Simulation summary

| compound | space group | case | method | remark | overall reaction energy per atom removed [eV] |
|---|---|---|---|---|---|
| clean Y2O3(111) surface of the bixbyite phase | - | reaction Y* + 3 HCl(g) + 2 PMe3(g) → Y vacancy holding 3 H + YCl3(PMe3)2(g) at a top Y atom (originally bonded to 5 O), 1.94 nm² cell | ωB97M-V//r²SCAN+rVV10 | not checked against measurements | -2.60 |
| periodic bulk crystal of NiF2 | P42/mnm | etch reaction NiF2(s) + HI(g) → NiFI(g) + HF(g) | RPBE//r²SCAN+rVV10 | only r2SCAN+rVV10 has a lab check's verdict | 0.74 |
| periodic bulk crystal of GaF3 | R-3c | etch reaction GaF3(s) + CF3COOH(g) → GaF2(CF3COO)(g) + HF(g) | HSE06-D3(BJ)//r²SCAN+rVV10 | only r2SCAN+rVV10 has a lab check's verdict | 2.22 |
| CuCl2 (001) | - | reaction Cu* + 2 Cl* + 2 SMe2(g) → Cu vacancy + CuCl2(SMe2)2(g) at a top Cu atom (originally bonded to 4 Cl), 1.67 nm² cell | rev-vdW-DF2//r²SCAN+rVV10 | not checked against measurements; a lower magnetic state may exist; its electronic state is in doubt | 0.87 |
| MnCl2 (10-14) | - | reaction Mn* + 2 Cl* + 2 PF3(g) → Mn vacancy + MnCl2(PF3)2(g) at a top Mn atom (originally bonded to 5 Cl), 1.58 nm² cell | rev-vdW-DF2//r²SCAN+rVV10 | not checked against measurements | 1.78 |
| SnF4 (001) | - | reaction Sn* + 4 F* + 2 Htfac(g) → Sn vacancy + SnF2(tfac)2(g) + 2 HF(g) (tfac = trifluoroacetylacetonate) at a top Sn atom (originally bonded to 6 F), 1.65 nm² cell | r²SCAN+rVV10 | this method missed its lab check on which materials etch | 3.65 |
| AgCl (100) | - | reaction Ag* + Cl* + DME(g) → Ag vacancy + AgCl(DME)(g) (DME = 1,2-dimethoxyethane) at a top Ag atom (originally bonded to 4 Cl), 1.81 nm² cell | HSE06-D3(BJ)//r²SCAN+rVV10 | not checked against measurements; the whole slab distorted, so it may not be the real surface | 1.88 |
| fluorinated monoclinic HfO2(-111), with 18.3 F per nm² | - | reaction Hf* + 4 F* + 4 NH3(g) → Hf vacancy + Hf(NH2)4(g) + 4 HF(g) at a top Hf atom (originally bonded to 6 F; already out on the surface, 6.3 Å from its lattice site), in a rebuilt form of the surface, 1.31 nm² cell | r²SCAN+rVV10 | this method missed its lab check on which materials etch; the surface has many rebuilt forms, and lower ones may exist; the surface is metastable, as it has a lower form | 7.64 |
| fluorinated rutile SnO2(110), with 9.3 F per nm² | - | reaction Sn* + 4 F* + 3 Ga(NMe2)3(g) → Sn vacancy + SnF(NMe2)3(g) + 3 GaF(NMe2)2(g) at a top Sn atom (originally bonded to 5 O and 1 F), 1.29 nm² cell | rev-vdW-DF2//r²SCAN+rVV10 | r2SCAN+rVV10 missed its lab check on which materials etch; sensitive to the slab's thickness | 3.99 |
| bulk ZrF4 | C2/c | etch reaction ZrF4(s) + 2 Htfac(g) → ZrF2(tfac)2(g) + 2 HF(g) (tfac = trifluoroacetylacetonate) | rev-vdW-DF2//r²SCAN+rVV10 | only r2SCAN+rVV10 has a lab check's verdict | 1.68 |
| periodic bulk crystal of ScF3 | Pm-3m | etch reaction ScF3(s) + 2 N2H4(g) → ScF3(N2H4)2(g) | rev-vdW-DF2//r²SCAN+rVV10 | only r2SCAN+rVV10 has a lab check's verdict | 0.76 |
| fluorinated α-Al2O3(0001), with 10.2 F per nm² | - | reaction Al* + 3 F* + PEt3(g) → Al vacancy + AlF3(PEt3)(g) at a top Al atom (originally bonded to 3 F and 3 O), in a rebuilt form of the surface, 1.37 nm² cell | HSE06-D3(BJ)//r²SCAN+rVV10 | not checked against measurements; the surface has many rebuilt forms, and lower ones may exist | 2.78 |
| fluorinated anatase TiO2(101), with 10.3 F per nm² | - | reaction Ti* + 4 F* + 4 H2(g) → Ti vacancy + TiH4(g) + 4 HF(g) at a top Ti atom (originally bonded to 4 O and 2 F), 1.16 nm² cell | HSE06-D3(BJ)//r²SCAN+rVV10 | r2SCAN+rVV10 missed its lab check on which materials etch | 12.07 |
| FeF3(01-12) at its fivefold site | - | reaction Fe* + 3 F* + 2 HCl(g) → Fe vacancy + FeFCl2(g) + 2 HF(g) at a top Fe atom (originally bonded to 5 F), 1.33 nm² cell | rev-vdW-DF2//r²SCAN+rVV10 | r2SCAN+rVV10 missed its lab check on which materials etch | 3.20 |
| periodic bulk crystal of LaCl3 | P63/m | etch reaction LaCl3(s) + 2 CH3SH(g) → LaCl(SCH3)2(g) + 2 HCl(g) | r²SCAN+rVV10 | - | 5.19 |
| ZnF2 (110) | - | reaction Zn* + 2 F* + 2 Hacnac(g) → Zn vacancy + Zn(acnac)2(g) + 2 HF(g) (acnac = 4-iminopent-2-en-2-olate) at a top Zn atom (originally bonded to 5 F), 1.65 nm² cell | RPBE//r²SCAN+rVV10 | r2SCAN+rVV10 missed its lab check on which materials etch | 1.46 |
| HfF4(100) with a single extra HfF4 formula unit | - | reaction Hf* + 4 F* + 3 H2(g) → HfH3F(g) + 3 HF(g) at the added Hf atom (originally bonded to 6 F), 1.52 nm² cell | ωB97M-V//r²SCAN+rVV10 | r2SCAN+rVV10 missed its lab check on which materials etch | 8.70 |
| CoCl2(10-14) with a single extra CoCl2 formula unit | - | reaction Co* + 2 Cl* + HNMe2(g) → CoCl(NMe2)(g) + HCl(g) at the added Co atom (originally bonded to 4 Cl), 1.49 nm² cell | r²SCAN+rVV10 | this method missed its lab check on which materials etch | 2.25 |